DFT results

Formula; Case; Theory; Remark; Binding energy (positive if bound) relative to 2 separate atoms of interstitial H 4.2 Å into the amorphous Al2O3 (Fermi level at mid-gap of ZnO) [eV]; Binding energy (positive if bound) relative to 2 separate atoms of interstitial H 4.2 Å into the amorphous Al2O3 (Fermi level at the CBM of ZnO) [eV]
O vacancy with added 2 H near the interface of amorphous Al2O3 on ZnO(11-20); depth in a-Al2O3 = 0.5 Å, relative to interface 1; DFT-HSE06; "one site in one model; a lower structure may be missing; includes a wider rearrangement of the stack; not checked against measurements"; -4.39; -1.87